Simulation summary

At the HSE with spin-orbit coupling, exact exchange interpolated by composition level, the GaInSb2 structure under an imposed strain of +1.5% shows a lower of the Γ–X and Γ–L valley separations of 0.386 eV.
At the HSE with spin-orbit coupling, exact exchange interpolated by composition level, the In4AsP2Sb structure under an imposed strain of −2% shows a lower of the Γ–X and Γ–L valley separations of 0.796 eV.
At the HSE with spin-orbit coupling, exact exchange interpolated by composition level, the InSb structure under an imposed strain of +0.4% shows a lower of the Γ–X and Γ–L valley separations of 0.721 eV.
According to HSE with spin-orbit coupling, exact exchange interpolated by composition, the Ga3InAs2Sb2 structure under an imposed strain of −2% has a lower of the Γ–X and Γ–L valley separations of 0.170 eV.
According to HSE with spin-orbit coupling, exact exchange interpolated by composition, GaSb at +1.6% strain has a lower of the Γ–X and Γ–L valley separations of 0.261 eV.